DFT results

r2SCAN ΔSCF on r2SCAN+rVV10 geometries predicts that a C atom (in C8H20MoN3; bonded to 3 H and C; one of 6 alike) of the adsorbed product of the step O-Mo(NtBu)2(NMe2)* + NH3 → O-Mo(NtBu)2(NH2)* + HNMe2 (earlier: Mo(NtBu)2(NMe2)2 binds at O-H and loses NMe2 as HNMe2) on α-cristobalite SiO2(101) surface with 4.9 single silanol groups per nm² (adsorbate coverage of 0.61 per nm²) (remark: not checked against measurements; the product may have lower forms) has a core-level C 1s binding-energy shift (relative to C bonded to 3 H and C in gaseous Mo(NtBu)2(NMe2)2) of 0.30 eV, an initial-state part of the C 1s shift (relative to C bonded to 3 H and C in gaseous Mo(NtBu)2(NMe2)2) of 0.79 eV and a final-state (screening) part of the C 1s shift (relative to C bonded to 3 H and C in gaseous Mo(NtBu)2(NMe2)2) of -0.49 eV.